Si2CN4 (Aea2), Pb-for-Si substitution (Pb_{Si}) by r²SCAN -> net atomic charge of Pb from Bader analysis, defect charge state 0 1.81 e, net atomic charge of Pb from Bader analysis, defect charge state -1 1.42 e, net atomic charge of Pb from Bader analysis, defect charge state -2 1.24 e